DFT results

## α-Al2O3, Fe_{i} center, net spin 1 μB at charge -1 and 2 μB at charge -2
HISS + one-dimensional multiphonon theory with HSE06 coupling results
remark: one charge is never the lowest (negative U); the spin is unsure; a lower electronic state was found; the carrier changes its orbital on the way; one vibration describes it poorly; such values missed their lab check badly, and real capture can be far faster
electron capture cross section by direct multiphonon emission at 300 K for the defect in charge state -1: 7.4e-21 cm²

## 4H-SiC [P63mc], v_{C}-H_{i} complex, on the hexagonal site of C, net spin 1 μB at charge +2 and 0 μB at charge +1, in a metastable form at charge +1
DD-r2SCAN + one-dimensional multiphonon theory with HSE06 coupling results
remark: one charge is never the lowest (negative U); other routes probably dominate; such values missed their lab check badly, and real capture can be far faster
direct multiphonon-emission cross section for valence-band hole capture at 300 K, q = +1: 1.3e-20 cm²

## monoclinic HfO2 [P21/c], interstitial W, net spin 1 μB at charge +3 and 0 μB at charge +2
HSE06 + one-dimensional multiphonon theory results
remark: other routes probably dominate; such values missed their lab check badly, and real capture can be far faster
electron capture cross section by direct multiphonon emission at 300 K for the defect in charge state +3: 3.9e-21 cm²
electron capture cross section by direct multiphonon emission at 150 K for the defect in charge state +3: 6e-22 cm²
electron capture cross section by direct multiphonon emission at 450 K for the defect in charge state +3: 3.7e-20 cm²
direct multiphonon rate coefficient for electron capture at T = 300 K into the defect with initial charge q = +3: 3.6e-14 cm³/s
thermal activation energy of σn near 300 K, electron capture at q = +3: 0.12 eV

## wurtzite AlN [P63mc], B_{Al}-v_{N} complex, net spin 1 μB at charge 0 and 0 μB at charge -1
DD-r2SCAN + one-dimensional multiphonon theory with HSE06 coupling results
remark: a lower electronic state was found; one vibration describes it poorly; near or past the s-wave limit, so it only shows fast capture; depends on where the coupling is taken; such values missed their lab check badly, and real capture can be far faster
electron capture cross section by direct multiphonon emission at 300 K for the defect in charge state 0: 5e-13 cm²

## InGaZnO4 [P2/m], Si on Ga's site next to a vacancy of Ga, with its cations ordered, net spin 1 μB at charge -1 and 0 μB at charge -2, in a metastable form at charge -1
DD-r2SCAN + one-dimensional multiphonon theory with HSE06 coupling results
remark: one charge is never the lowest (negative U); such values missed their lab check badly, and real capture can be far faster
electron capture cross section by direct multiphonon emission at 300 K for the defect in charge state -1: 1.8e-18 cm²

## diamond cubic Si [Fd-3m], B_{Si}-Si_{i} complex, net spin 1 μB at charge 0 and 0 μB at charge -1
HISS + one-dimensional multiphonon theory with HSE06 coupling results
remark: one charge is never the lowest (negative U); from an extrapolated curve; other routes probably dominate; such values missed their lab check badly, and real capture can be far faster
direct multiphonon-emission cross section for valence-band hole capture at 300 K, q = -1: 9.2e-22 cm²